DFT results

compound, space group, system, method, remark, result
Pt3B, P2221, -, r2SCAN+SOC, -, mean density of states in a window of roughly ±0.4 eV centred on EF 0.463 states/eV per atom
Sc5PtAu4, P4/mmm, "(101) surface, 9.9 Å film", hybrid DFT (HSE06), doubtful: it includes the strain energy of another functional's geometry, E_surf 1.52 J/m²
Ti3C2O, C2/m, "molybdenum atom occupying a titanium lattice site (Mo_Ti) (site 1 of 2), substituted fraction x = 1/18", DFT (PBEsol), -, mean density of states in a window of roughly ±0.4 eV centred on EF 0.333 states/eV per atom
Ni2HfSi2, I4/mmm, "manganese atom occupying a silicon lattice site (Mn_Si), substituted fraction x = 1/10", DFT (PBEsol), -, mean density of states in a window of roughly ±0.4 eV centred on EF 0.618 states/eV per atom; spin polarisation near the Fermi level 1.72 %; net spin magnetisation per cell 1.849 μ_B; maximum local spin moment 1.991 μ_B